Computed values

When the recoil ejection of F from the surface of F-modified Mo(100) (10.1 F nm⁻² added to the bare surface) (outward normal impulse on an outermost fluorine atom bound to the surface via 2 molybdenum neighbors, 0.79 nm² simulation cell at 0 K) is calculated with r2SCAN molecular dynamics (remark: not checked against measurements), the estimated outward translational energy of the desorbed F atom after a recoil of 5.968 eV is 0.33 eV and the estimated outward translational energy of the desorbed F atom after a recoil of 7.941 eV is 2.27 eV.
We ran r2SCAN molecular dynamics on the recoil ejection of F from the surface of hydroxylated α-Al2O3(0001), with 15.3 bridging OH per nm², then modified (added HF: 0.7 per nm²) (F recoil perpendicular to and away from the surface, site 3.22 Å below the outermost atom, 2 F–Al surface bonds, cell area 1.37 nm², 0 K) (remark: not checked against measurements; it probably comes clear as an ion, and the cost of making it neutral is counted) and found that its estimated outward translational energy of the desorbed F atom after a recoil of 9.583 eV is 0.11 eV.